First-principles data

At the r2SCAN level, rutile-type iridium oxide shows a lowest optical-branch frequency at the BZ center (negative for an imaginary mode) of 173.0 cm^-1.
At the PBEsol level, GeSiO4 (#4) (under +0.75% shear between [001] and [010]) shows an electron effective mass of 0.67 m₀.
At the PBEsol level, Zr5CAs4 (#166) (external pressure of 6 GPa) shows a theoretical bandgap energy of 0.00 eV.
At the PW91 level, SiIn (I-4m2) (at 0.5 GPa) shows a N(E) within ~0.2 eV of EF of 0.519 states/eV per atom and an average Fermi velocity of 9.963 10⁵ m/s.